Calculated properties

Formula; Symmetry; Case; Functional; Remark; Result
Zn2WMoN4 (11-20) surface; P-6m2; 4.3 Å film; r2SCAN meta-GGA; -; surface energy 2.60 J/m²
Ti2RhNiSb2; R3m; Ga substituting for Sb (next to 3 Ni, 1 Rh and 6 Ti), 1 in 8; r²SCAN+rVV10; -; density of states within about 0.4 eV of the Fermi level 0.662 states/eV per atom
ZrSn3S7Te; P3m1; neutral Sn vacancy (site 1 of 3), 36-atom cell, from the pure elements; SevenNet-0 (machine-learned potential); doubtful: it includes the strain energy of another functional's geometry; formation energy 0.72 eV
Co2ZnSn4; R-3m; -; MACE-MPA-0 (machine-learned potential); -; formation energy -0.08 eV per atom
Sr2Pd4Zn5; Fmmm; neutral Zn vacancy (site 3 of 3), 33-atom cell; DFT (PBEsol); -; density of states within about 0.4 eV of the Fermi level 0.330 states/eV per atom
Au2Ga2Sb; P6_3/mmc; -; r²SCAN+SOC; -; calculated band gap 0.00 eV
BaMoSbO6 (11-20) surface; P312; 8.1 Å film; DFT (PBEsol); -; work function 6.60 eV
K2MnH6; Fm-3m; aluminum dopant on a manganese site (AlMn), 1 in 4; r2SCAN meta-GGA; -; "lattice constant a 8.115 Å; mean distance from the doped site to its 6 nearest neighbours 1.733 Å; change in volume per atom -0.870 %"
ZrPdAs; P6_3/mmc; neutral palladium-on-zirconium antisite defect (PdZr) (site 2 of 2), 36-atom cell, from the pure elements; PET-MAD-S 1.6 (machine-learned potential); -; formation energy 2.37 eV
V5Cr3; P4/mmm; (110) surface, 8.2 Å film; HSE12s; -; density of states within about 0.2 eV of the Fermi level 0.668 states/eV per atom
NbS2Br2; C2/m; -; HSE06+D3; -; "lattice constant a 6.579 Å; lattice constant b 11.29 Å; lattice constant c 7.111 Å; density 4.260 g/cm³; mean distance to the nearest neighbour 2.374 Å; β of the conventional cell 110.7 °"
MgV4GaC2; P-6m2; -; PET-OMAD-S (machine-learned potential); -; "elastic constant C44 88.20 GPa; Poisson's ratio (Hill average) 0.237; longitudinal speed of sound in a polycrystal 6.821 km/s; transverse speed of sound in a polycrystal 4.004 km/s; elastic Debye temperature 574.0 K"
Y3TaO7; C2221; -; DFT (PBEsol); -; formation energy -3.53 eV per atom
TaCu2 (11-20) surface; P6/mmm; 6.3 Å film; r²SCAN+SOC; -; density of states within about 0.2 eV of the Fermi level 0.844 states/eV per atom
Y2CuNi3Ge4; P-4m2; lead dopant on a germanium site (PbGe) (site 2 of 3), 1 in 12; rev-vdW-DF2; doubtful: it includes the strain energy of another functional's geometry; substitution energy 2.05 eV
YNiSiN (100) surface; P4/nmm; 3.6 Å film; PBEsol+DMFT; -; "largest lasting moment of a d shell in the paramagnet 0.053 μB; largest instantaneous moment of a d shell 0.970 μB; mass enhancement of the quasiparticles 1.124"
TaMo2B2; P4/mbm; -; PET-MAD-S 1.6 (machine-learned potential); -; volume 11.8 Å³ per atom
Ti4AlSb; C2/m; -; MACE-MPA-0 (machine-learned potential); -; volume 17.5 Å³ per atom
BaCuCrTe3 (010) surface; P2_1/m; 8.4 Å film; HSE06 hybrid DFT; -; largest spin moment on one atom 3.569 μB
PtSSe; P-3m1; -; optB88-vdW; -; density of states within about 0.2 eV of the Fermi level 0.089 states/eV per atom
La2VPt3Si4; P-4m2; aluminum dopant on a silicon site (Al_Si) (site 2 of 3), 1 in 16; PBEsol+DMFT; -; "largest lasting moment of a d shell in the paramagnet 1.579 μB; largest instantaneous moment of a d shell 2.428 μB"
TiB (100) surface; Cmcm; 9.8 Å film; rMS-RPBEl; -; density of states within about 0.2 eV of the Fermi level 0.480 states/eV per atom
AlTiTaO6; P4_2nm; -; HSE06 hybrid DFT; -; calculated smallest direct gap 3.700 eV
Na3Ag2AuC6; C2/m; -; r2SCAN meta-GGA; -; bulk modulus 45 GPa